First-principles data

a-HfO₂ surface, F surface density 6.7 nm⁻², ligand transfer F* + Si(CH3)4 → CH3* + SiF(CH3)3, which hands CH3 to a top Hf atom (originally bonded to 5 F and 1 O), 1.19 nm² cell by transition-state theory on HSE06-D3(BJ)//r²SCAN+rVV10 (remark: r2SCAN+rVV10 missed its lab check on barriers; one patch of a glass that a learned potential made; the surface is metastable, as it has a lower form) -> log10 of the rate constant of crossing the barrier in s⁻¹ (from the adsorbed state, 150 °C) -13.7, log10 of the rate constant of crossing the barrier in s⁻¹ (from the adsorbed state, 250 °C) -8.9, log10 of the rate constant of crossing the barrier in s⁻¹ (from the adsorbed state, 350 °C) -5.6
otherwise clean Si(001)-2×1, reaction GeH3* → GeH2* + H* (decomposition of an adsorbed fragment; the group's H moves to a surface Si atom that is bonded to its site, and its Ge atom bonds to a surface Si atom that is bonded to its site) at neighbouring atoms of two dimers in one row (Si-GeH3 and Si-H), 2.36 nm² cell by transition-state theory on HSE06-D3(BJ)//r²SCAN+rVV10 (remark: r2SCAN+rVV10 missed its lab check on barriers; a state with two lone dangling bonds may have a lower, spin-polarized form; the path was followed in a higher electronic state) -> log10 of the rate constant of crossing the barrier in s⁻¹ (400 °C) 8.8, log10 of the rate constant of crossing the barrier in s⁻¹ (600 °C) 9.6, log10 of the rate constant of crossing the barrier in s⁻¹ (800 °C) 10.1, log10 of the rate constant of crossing the barrier in s⁻¹ (1000 °C) 10.4
α-cristobalite SiO₂(101) terminated by 4.9 non-geminal single silanol groups per nm², reaction O-TaCl4* + SiH4 → O-TaHCl3* + SiH3Cl (ligand swap with a co-reactant; following O-H* + TaCl5 → O-TaCl4* + HCl; the grafted Ta is bonded to one O and one OH of the surface), 1.63 nm² cell by transition-state theory on HSE06-D3(BJ)//r²SCAN+rVV10 (remark: not checked against measurements) -> log10 of the rate constant of crossing the barrier in s⁻¹ (from the adsorbed state, 300 °C) 3.2, log10 of the rate constant of crossing the barrier in s⁻¹ (from the adsorbed state, 400 °C) 4.5
bare TiN(100), reaction ZnEt2 → ZnEt* + Et* (dissociative adsorption), 1.16 nm² cell by transition-state theory on r²SCAN+rVV10 (remark: this method missed its lab check on barriers) -> log10 of the rate constant of crossing the barrier in s⁻¹ (from the adsorbed state, 100 °C) 4.3, log10 of the rate constant of crossing the barrier in s⁻¹ (from the adsorbed state, 200 °C) 6.1, log10 of the rate constant of crossing the barrier in s⁻¹ (from the adsorbed state, 300 °C) 7.3, log10 of the rate constant of crossing the barrier in s⁻¹ (from the adsorbed state, 400 °C) 8.1
H-covered Ge(001)-2×1, reaction H* + H* → H2(g) (recombinative desorption) with one atom from each of two neighbouring top atoms that aren't dimerised (GeH-H and SnH-H), 2.56 nm² cell by transition-state theory on HSE06-D3(BJ)//r²SCAN+rVV10 with a ωB97M-V cluster correction (remark: r2SCAN+rVV10 missed its lab check on barriers; a lower path may exist) -> log10 of the rate constant of crossing the barrier in s⁻¹ (300 °C) -1.5, log10 of the rate constant of crossing the barrier in s⁻¹ (400 °C) 0.8, log10 of the rate constant of crossing the barrier in s⁻¹ (500 °C) 2.5
stepped silicon (001)-(2×1) surface, rebonded SB edge structure, all other surface sites capped by H, reaction SiHCl3(g) → SiHCl2* + Cl* (dissociative adsorption) at two neighbouring rebonded atoms at a step's foot (bare Ge and bare Ge), 4.73 nm² cell by transition-state theory on r²SCAN+rVV10 (remark: this method missed its lab check on barriers) -> log10 of the rate constant of crossing the barrier in s⁻¹ (from the adsorbed state, 800 °C) 10.7, log10 of the rate constant of crossing the barrier in s⁻¹ (from the adsorbed state, 1000 °C) 10.9
clean Si₀.₇₅Ge₀.₂₅(001)-(2×1) surface, pseudomorphically strained to Si (−1.0% strain), reaction SiH2Cl2(g) → SiHCl2* + H* (dissociative adsorption) at the two atoms of one dimer (bare Si and bare Si), 2.36 nm² cell by transition-state theory on rev-vdW-DF2//r²SCAN+rVV10 (remark: r2SCAN+rVV10 missed its lab check on barriers; one random arrangement of the alloy) -> log10 of the rate constant of crossing the barrier in s⁻¹ (from the adsorbed state, 800 °C) 10.6, log10 of the rate constant of crossing the barrier in s⁻¹ (from the adsorbed state, 1000 °C) 10.8
Ru(0001) with a terrace Cl density of 6.0 per nm², etch step *RuO2Cl + *Cl → RuO2Cl2(g) (the Ru is an adatom, and takes Cl from the terrace), 1.01 nm² cell by transition-state theory on RPBE//r²SCAN+rVV10 (remark: not checked against measurements; its electronic state is in doubt; the products lie above the transition state; the saddle may be that of another motion) -> log10 of the rate constant of crossing the barrier in s⁻¹ (25 °C) 11.8, log10 of the rate constant of crossing the barrier in s⁻¹ (250 °C) 12.0, log10 of the rate constant of crossing the barrier in s⁻¹ (600 °C) 12.2
clean InP(111)A-2×2, reaction Zn(C2H5)2(g) → ZnC2H5* + C2H5* (dissociative adsorption; ZnC2H5 goes to the P atom and C2H5 to the In atom) at two bonded surface atoms (bare In and bare P), 1.80 nm² cell by transition-state theory on ωB97M-V//r²SCAN+rVV10 (remark: r2SCAN+rVV10 missed its lab check on barriers) -> log10 of the rate constant of crossing the barrier in s⁻¹ (from the adsorbed state, 400 °C) 11.0, log10 of the rate constant of crossing the barrier in s⁻¹ (from the adsorbed state, 550 °C) 11.2, log10 of the rate constant of crossing the barrier in s⁻¹ (from the adsorbed state, 700 °C) 11.3
amorphous Si₃N₄ surface bearing 4.3 fluorine atoms and 4.3 NH groups per square nanometer, etch step (*N)SiF3 + HF(g) + HF(g) → *NH + HF(g) + SiF4(g) (HF breaking the last Si-N back bond, with a second HF as the proton's relay; once the site has reacted with 2 HF), at the Si that starts bonded to F at 1.57, F at 1.57, F at 1.58 and N at 1.68 Å, whose 1.68 Å bond breaks, 1.16 nm² cell by transition-state theory on r²SCAN+rVV10 (remark: this method missed its lab check on barriers; a higher saddle may lie on the way; a lower adsorbed state, with the proton already passed, may exist; its edge-sharing tetrahedra may be unusually reactive; one patch of a glass that a learned potential made; one site of one small amorphous model; the reference surface relaxed to a lower form; the surface is metastable, as it has a lower form) -> log10 of the rate constant of crossing the barrier in s⁻¹ (from the adsorbed state, 25 °C) -4.3, log10 of the rate constant of crossing the barrier in s⁻¹ (from the adsorbed state, 250 °C) 2.2, log10 of the rate constant of crossing the barrier in s⁻¹ (from the adsorbed state, 600 °C) 5.6
Ti(0001) with 3.4 Cl per nm² on its terrace, etch step *TiCl + *Cl → TiCl2(g) (the Ti is an adatom, and takes Cl from the terrace), 1.19 nm² cell by transition-state theory on r²SCAN+rVV10 (remark: not checked against measurements; r2SCAN+rVV10's magnetism here may be an artefact; the products lie above the transition state) -> log10 of the rate constant of crossing the barrier in s⁻¹ (25 °C) 9.4, log10 of the rate constant of crossing the barrier in s⁻¹ (250 °C) 10.7, log10 of the rate constant of crossing the barrier in s⁻¹ (600 °C) 11.5
hydroxylated α-Al2O3(0001), with 15.3 bridging OH per nm², reaction O-SiMe3* + NH3 → O-H* + SiMe3(NH2) (inhibitor's displacement; following O-H* + SiMe3(NMe2) → O-SiMe3* + HNMe2; the grafted Si is bonded to one O of the surface), 1.37 nm² cell by transition-state theory on HSE06-D3(BJ)//r²SCAN+rVV10 (remark: not checked against measurements) -> log10 of the rate constant of crossing the barrier in s⁻¹ (from the adsorbed state, 300 °C) -8.4, log10 of the rate constant of crossing the barrier in s⁻¹ (from the adsorbed state, 400 °C) -5.5
otherwise clean Si(001)-2×1 with one C atom substituted at the nearest equivalent top-layer site that is not bonded to the site, reaction SiH3* → SiH2* + H* (decomposition of an adsorbed fragment; the group's H moves to a surface Si atom that is three or more bonds from its site, and its Si atom bonds to a surface Si atom that is bonded to its site) at the two atoms of one dimer (Si-SiH3 and Si-H), 2.36 nm² cell by transition-state theory on RPBE//r²SCAN+rVV10 (remark: r2SCAN+rVV10 missed its lab check on barriers; a bare dimer is flat rather than buckled in some state; a lower path may exist; a spin crossing wasn't calculated; a structure isn't fully relaxed; its electronic state is in doubt) -> log10 of the rate constant of crossing the barrier in s⁻¹ (400 °C) 4.0, log10 of the rate constant of crossing the barrier in s⁻¹ (600 °C) 5.9, log10 of the rate constant of crossing the barrier in s⁻¹ (800 °C) 7.2, log10 of the rate constant of crossing the barrier in s⁻¹ (1000 °C) 8.0
otherwise bare Si(001)-2×1 with one Ga atom paired with the first atom in its dimer, reaction Cl* + H* → HCl(g) (recombinative desorption) at neighbouring atoms of two dimers in one row (Si-Cl and Si-H), 2.36 nm² cell by transition-state theory on RPBE//r²SCAN+rVV10 (remark: r2SCAN+rVV10 missed its lab check on barriers; the products lie above the transition state) -> log10 of the rate constant of crossing the barrier in s⁻¹ (400 °C) -4.2, log10 of the rate constant of crossing the barrier in s⁻¹ (600 °C) -0.1, log10 of the rate constant of crossing the barrier in s⁻¹ (800 °C) 2.5, log10 of the rate constant of crossing the barrier in s⁻¹ (1000 °C) 4.3